First-principles data

With DFT (PBEsol), we obtain for EuGaO₃ [C2/m, #12] a ⟨dNN⟩ (Eu site, 7-fold coordination) of 2.360 Å.